Computed values

r2SCAN gives $\mathrm{Va_{Rh}}$[0] in ScRhAu$_2$ (P4/mmm) (supercell of 32 atoms) an average DOS within approximately ±0.4 eV of the Fermi level of 0.334 states/eV per atom.
WC predicts that $\mathrm{Sb_{Si}}$ in ordered Sn$_{0.5}$Ge$_{0.25}$Si$_{0.25}$ (P-6m2) (1 in every 8 substituted) (remark: doubtful) has an average DOS within approximately ±0.4 eV of the Fermi level of 0.186 states/eV per atom.
r2SCAN predicts that $\mathrm{Va_{Zr}}$[0] (site 1 of 4) in Hf$_3$Zr$_4$CN$_6$ (P1) (supercell of 28 atoms) has an average DOS within approximately ±0.4 eV of the Fermi level of 0.247 states/eV per atom.
r2SCAN+rVV10 gives Ca2Sc2AlZn7 (Cmm2) (close pair) (remark: doubtful: the average over energy may be far from the value at the Fermi level itself, and can even change the other way) an average DOS within approximately ±0.4 eV of the Fermi level of 0.479 states/eV per atom.
BEEF-vdW gives $\mathrm{Cd_{Cu}}$ (next to 8 In and 2 Ni) in NiAgCu$_2$In$_8$ (C222) (1 in every 6 substituted) an average DOS within approximately ±0.4 eV of the Fermi level of 0.395 states/eV per atom.
PBEsol gives $\mathrm{Tl_{In}}$ in Ti$_2$MnIn (P4/mmm) (1 in every 8 substituted) an average DOS within approximately ±0.4 eV of the Fermi level of 0.616 states/eV per atom.
TM gives $\mathrm{Nb_{Ti}}$ (site 1 of 2) in Ti$_3$Rh$_2$NiGaAl$_2$ (Amm2) (dopant: Nb, 11.1%) an average DOS within approximately ±0.4 eV of the Fermi level of 0.547 states/eV per atom.
r2SCAN+D4 predicts that Ag3Cl4F2 (Imm2) has an average DOS within approximately ±0.4 eV of the Fermi level of 0.640 states/eV per atom.
r2SCAN+D3(BJ) predicts that ordered NbS$_{0.5}$Se$_{0.5}$Te (P3m1) (remark: doubtful: the cell's symmetry or starting geometry may have kept it from a lower structure) has an average DOS within approximately ±0.4 eV of the Fermi level of 0.679 states/eV per atom.
PBEsol gives $\mathrm{Mg_{Sc}}$ in rock-salt scandium monosulfide (1 in every 16 substituted) an average DOS within approximately ±0.4 eV of the Fermi level of 0.476 states/eV per atom.
r2SCAN gives $\mathrm{Pd_{Fe}}$[0] in a sheet of FePd$_2$O$_6$ (supercell of 36 atoms) (remark: doubtful: the cells may differ in a second way, such as a distortion that only some of them made, so their differences needn't come from the stated change) an average DOS within approximately ±0.4 eV of the Fermi level of 0.187 states/eV per atom, an electron spin polarization in an energy window around E$_F$ of 71.61 % and a maximum atom-resolved spin moment of 3.310 μ_B.
LDA (VWN) predicts that Ti2ZnN (P63/mmc) has an average DOS within approximately ±0.4 eV of the Fermi level of 0.568 states/eV per atom.